Calculated properties

Crystal & Method & Remark & Bond dissociation enthalpy at 298 K [kJ/mol] \\
\hline
gas-phase reaction InMe2(NH2) → InMe(NH2) + Me & CCSD(T)//PBE0-D3(BJ) & not checked against measurements & 267.9 \\